First-principles data

Formula  Symmetry  Theory  Remark  Energy of mixing from MnP4 and MnAs4 in the P-1 structure [meV/atom]
Mn₂As₅P₃  P1, no. 1  SevenNet-l3i5 (machine-learned potential)  doubtful  40.94